We ran r2SCAN+rVV10 with HSE06 band edges on P42/mnm CoF2(100) on P41212 TeO2(100) and found that its valence offset (film less substrate) is -0.480 eV and its conduction offset (film less substrate) is 0.361 eV.
We ran r2SCAN+rVV10 with HSE06 band edges on BaF2 (110) on a Ba2TiO4 (10-1) substrate and found that its valence offset (film less substrate) is -2.55 eV and its conduction offset (film less substrate) is 0.521 eV.
We ran r2SCAN+rVV10 with HSE06 band edges on Pn-3m Cu2O(111) on I41/amd YVO4(110) and found that its valence offset (film less substrate) is 3.08 eV and its conduction offset (film less substrate) is 0.577 eV.
We ran r2SCAN+rVV10 with HSE06 band edges on 4H SiC (11-20) on a SrCO3 (101) substrate and found that its valence offset (film less substrate) is 3.14 eV and its conduction offset (film less substrate) is -0.123 eV.
When BaF2 (111) on a ZrMo2O8 (20-1) substrate is calculated with r2SCAN+rVV10 with HSE06 band edges, the valence offset (film less substrate) is -1.69 eV and the conduction offset (film less substrate) is 2.82 eV.
We ran r2SCAN+rVV10 with HSE06 band edges on Fm-3m KI(110) on R3m GeTe(11-20) and found that its valence offset (film less substrate) is -1.82 eV and its conduction offset (film less substrate) is 2.19 eV.
When SrSnO3 (010) on a Ba3In2O6 (001) substrate is calculated with r2SCAN+rVV10 with HSE06 band edges, the valence offset (film less substrate) is -0.859 eV and the conduction offset (film less substrate) is 0.599 eV.
When F-43m CdSe(111)A on R-3 ZnGeO3(0001) is calculated with r2SCAN+rVV10 with HSE06 band edges, the valence offset (film less substrate) is 2.14 eV and the conduction offset (film less substrate) is -0.933 eV.
We ran r2SCAN+rVV10 with HSE06 band edges on KCl (100) on a hexagonal CdSe (10-10) substrate and found that its valence offset (film less substrate) is -2.07 eV and its conduction offset (film less substrate) is 3.07 eV.
When Ar (111) on a V2O5 (001) substrate is calculated with r2SCAN+rVV10 with HSE06 band edges, the valence offset (film less substrate) is -1.17 eV and the conduction offset (film less substrate) is 6.41 eV.
When WSe2 (0001) on an AlInP2 (001) [zincblende (100)] substrate, fit 4 is calculated with r2SCAN+rVV10 with HSE06 band edges, the valence offset (film less substrate) is -0.279 eV and the conduction offset (film less substrate) is -1.05 eV.
We ran r2SCAN+rVV10 with HSE06 band edges on Sc2O3 (100) on a NdBO3 (101) substrate (remark: 4f levels left out) and found that its valence offset (film less substrate) is 0.391 eV and its conduction offset (film less substrate) is -0.346 eV.